DFT results

When the Gd$_{3}$Si$_{5}$/CdSe (000$\bar{1}$) metal-semiconductor junction is calculated with r2SCAN, the areal energy density of the interface is -1.10 J m-2.
When the silver gallium telluride (110)/barium hexafluorostannate (01-12) heterojunction is calculated with r²SCAN+rVV10 with HSE06 band edges, the valence band discontinuity ΔE$_{v}$ (positive if higher in the film) is 5.61 eV and the conduction band discontinuity ΔE$_{c}$ (positive if higher in the film) is -1.08 eV.
We ran r²SCAN+rVV10 on HfNCl on SnS2 and found that its interface binding energy is 12.6 meV Å⁻², its interlayer distance is 3.37 Å and its interface dipole (ID) is -0.0580 eV.
We ran r²SCAN+rVV10 on a film of Na (110) on Ti$_{5}$Se$_{4}$ (110) and found that its work of interfacial separation is 0.710 J m-2, its closest atomic contact across the interface is 2.92 Å and its Φ(film) − Φ(substrate) is -0.631 eV.
When Pt (111)/ZrS$_{2}$ monolayer is calculated with r²SCAN+rVV10, the unrelaxed W$_{sep}$ is 1.31 J m-2, the interlayer distance is 2.17 Å, the work function Φ of the contact is 5.84 eV and the change in vacuum level upon adsorption of the 2D material is -0.311 eV.
We ran r²SCAN+rVV10 on P63/mmc Pt2Si3(0001) on Im-3m W(111) and found that its work of interfacial separation is 4.39 J m-2, its closest atomic contact across the interface is 2.45 Å and its Φ(film) − Φ(substrate) is -0.0218 eV.
We ran r²SCAN+rVV10 with HSE06 band edges on a Ru$_{2}$Si (001)/HfGeTe$_{4}$ (010) stack (remark: this method failed a lab check: a barrier's change between two metals on one substrate) and found that its Schottky barrier Φ$_{n}$ is 0.215 eV and its Schottky barrier Φ$_{p}$ is 0.436 eV.
When Cmcm ZrSi(001) on P-3m1 PtTe2(0001) is calculated with r²SCAN+rVV10, the work of interfacial separation is 1.25 J m-2, the closest atomic contact across the interface is 2.80 Å and the Φ(film) − Φ(substrate) is -0.881 eV.
When a film of Au (111) on WC (11$\bar{2}$0) is calculated with r²SCAN+rVV10, the work of interfacial separation is 3.08 J m-2, the closest atomic contact across the interface is 2.14 Å and the Φ(film) − Φ(substrate) is 0.461 eV.
When Ti2C (space group P42/mnm) is calculated with r2SCAN, the bulk elastic modulus is 194 GPa.
When a film of TlCl (110) on Si (110) is calculated with r²SCAN+rVV10, the work of interfacial separation is 0.904 J m-2, the closest atomic contact across the interface is 2.22 Å and the dipole-induced potential shift at the interface is -1.31 eV.
We ran r²SCAN+rVV10 on a film of Sr$_{3}$SnO (100) on Hg$_{2}$GeSe$_{4}$ (001) (remark: this method failed a lab check: work of separation) and found that its work of interfacial separation is 1.82 J m-2.
We ran r²SCAN+rVV10 on a film of Co$_{2}$MnSi (110) on LaMg (110) and found that its work of interfacial separation is 2.55 J m-2, its closest atomic contact across the interface is 2.60 Å and its Φ(film) − Φ(substrate) is 1.40 eV.
When a film of TbAsO$_{4}$ (110) on ZnO (10$\bar{1}$0) is calculated with r²SCAN+rVV10, the work of interfacial separation is 0.983 J m-2, the closest atomic contact across the interface is 2.01 Å and the dipole-induced potential shift at the interface is 0.580 eV.
We ran r²SCAN+rVV10 on a film of BaZrO$_{3}$ (100) on Ba$_{2}$PbO$_{4}$ (001) and found that its work of interfacial separation is 2.69 J m-2, its closest atomic contact across the interface is 2.06 Å and its dipole-induced potential shift at the interface is 1.32 eV.
When the interface of Cd$_{0.9375}$Mg$_{0.0625}$S with Hg$_{0.375}$Mg$_{0.625}$S, coherently strained to (001)-oriented Hg$_{0.625}$Mg$_{0.375}$S is calculated with HSE06 + SOC, the conduction band discontinuity ΔE$_{c}$ (positive if higher in the second layer) is 0.107 eV, the valence band discontinuity ΔE$_{v}$ (positive if higher in the first layer) is 0.0128 eV, the computed E$_{g}$(first layer) is 2.22 eV and the computed E$_{g}$(second layer) is 2.34 eV.
When SrZn$_{2}$P$_{2}$ (10$\bar{1}$1) on a La$_{2}$O$_{2}$Se (01$\bar{1}$1) substrate is calculated with r²SCAN+rVV10 with HSE06 band edges, the valence band discontinuity ΔE$_{v}$ (positive if higher in the film) is 1.66 eV and the conduction band discontinuity ΔE$_{c}$ (positive if higher in the film) is -0.155 eV.
When the Zn$_{3}$Au/amorphous HfO$_{2}$ interface is calculated with r2SCAN (remark: a learned potential made the glass), the work function Φ of the detached electrode is 4.27 eV and the rigid work of separation is 0.986 J m-2.
We ran r²SCAN+rVV10 on Cmce Ga(001) on Fm-3m TiN(100) and found that its work of interfacial separation is 1.08 J m-2, its closest atomic contact across the interface is 2.15 Å and its Φ(film) − Φ(substrate) is 1.41 eV.
When CaS (100) on a CaTe (100) substrate is calculated with r²SCAN+rVV10 with HSE06 band edges, the valence band discontinuity ΔE$_{v}$ (positive if higher in the film) is -0.989 eV and the conduction band discontinuity ΔE$_{c}$ (positive if higher in the film) is 0.382 eV.
When a film of VB$_{2}$ (10$\bar{1}$2) on LaSn$_{3}$ (100) is calculated with r²SCAN+rVV10, the work of interfacial separation is 2.65 J m-2, the closest atomic contact across the interface is 2.52 Å and the Φ(film) − Φ(substrate) is -0.610 eV.
We ran r²SCAN+rVV10 with HSE06 band edges on BaHCl (001) on a Bi$_{2}$Te$_{3}$ (0001) substrate and found that its valence band discontinuity ΔE$_{v}$ (positive if higher in the film) is -0.619 eV and its conduction band discontinuity ΔE$_{c}$ (positive if higher in the film) is 3.55 eV.
When the (101) surface of tetragonal BaPbF$_{4}$ (space group No. 123) is calculated with r2SCAN, the surface energy is 0.30 J m-2.
When a film of RuO$_{2}$ (110) on Mg (10$\bar{1}$0) is calculated with r²SCAN+rVV10, the work of interfacial separation is 3.35 J m-2, the closest atomic contact across the interface is 1.89 Å and the Φ(film) − Φ(substrate) is 1.82 eV.